DFT results

| formula | functional | remark | 0 K thermochemical limit for the reaction [eV] |
|---|---|---|---|
| fragmentation of a free WS molecule into atomic tungsten and the S⁻ anion upon electron capture | B2GP-PLYP-D3(BJ)//ωB97X-D3(BJ) | not checked against measurements; includes a large, rough spin-orbit shift; a ground state's spin is unsure; spin-contaminated | 3.35 |
| process RuCl3(g) + e⁻ → RuCl2(g) + Cl⁺(g) + 2e⁻ | ωB97M-V//ωB97X-D3(BJ) | not checked against measurements | 15.28 |